DFT results

r2SCAN with semicore states gives an O atom (bonded to 2 In, 1 Ga and 1 Zn at 1.89 to 2.18 Å) in amorphous InGaZnO4 (cooled at 270 K/ps) (defect-free, quenched sample 2) (remark: such values missed their lab check; a learned potential made the glass) a C_Q(¹⁷O) of 2.41 MHz.